Computed values

Task: estimate the r2SCAN result for N on S's site next to Re on Mo's site in 2H-MoS2 (space group P63/mmc) (2H polytype, at the measured lattice, charge 0, atom: Mo with 1 N at 2.03 Å and 5 S at 2.41 to 2.42 Å, 2.0 Å from the defect).
Answer: net Bader charge on Mo in the ground state 1.41 e and Bader charge difference Δq of Mo (defective minus pristine crystal) 0.15 e

Q: What does r2SCAN on r2SCAN+rVV10 geometries give for a surface Mo atom (bonded to 10 Mo, and to Si and I of the adsorbate; 0.1 Å above the adsorbate-free surface's top heavy atom; one of 3 alike) beside reacted SiI4 (split into Si (on Mo) and 4 × I (on Mo)) on adsorbate-free Mo(110) (coverage 0.89 per nm²) (remark: other products may be lower)?
A: The Mo Bader charge (ground state) is 0.06 e, the final-state Bader charge of Mo, including the core-hole charge is -0.41 e and the highest minus lowest initial-state Mo 3d5/2 core-level shift (CLS) among like atoms is 0.19 eV.